When OZnZr6 (P-1) is calculated with r²SCAN, the density is 6.67 g/cm³, the energy above competing phases is 80 meV/atom, the cohesive energy is 5.57 eV/atom and the states at Fermi level is 0.61 per eV per atom. When Pb9TiO11 (P4) (no spin) is calculated with r2SCAN+rVV10, the calculated band gap is 1.95 eV. When BiO2Zr2 (I4/mmm) is calculated with r2SCAN+rVV10, harmonic, the lowest optical phonon at Γ (negative if imaginary) by r2SCAN is 115 cm⁻¹, the highest phonon at Γ without the LO shift by r2SCAN is 530 cm⁻¹, the lowest phonon among the waves that double the cell (negative if imaginary) by r2SCAN is 70 cm⁻¹, the most imaginary phonon (negative, or 0 if there is none) by r2SCAN is 0 cm⁻¹, the top of the phonon spectrum by r2SCAN is 544 cm⁻¹ and the mean phonon frequency by r2SCAN is 259 cm⁻¹. When ordered Sr0.5Ca0.5F2 (P4/mmm) is calculated with r2SCAN+rVV10, the density is 3.87 g/cm³, the energy above competing phases is 17 meV/atom and the cohesive energy is 5.54 eV/atom.